DFT results

We ran r2SCAN ΔSCF on substitutional Si adjacent to substitutional Ga in germanium (at the measured lattice, charge -1, atom: Ge with 1 Ga at 2.43 Å and 3 Ge at 2.44 to 2.45 Å, 2.4 Å from the defect) (remark: such values missed their lab check; one k-point can split like atoms by about 0.3 eV) and found that its Ge 2p core-electron binding energy shift (ΔCEBE) relative to the pristine lattice is -0.52 eV, its initial-state component of the germanium 2p XPS chemical shift, referenced to the defect-free host is -0.51 eV and its final-state contribution to the Ge 2p core-level shift relative to the perfect crystal is -0.01 eV.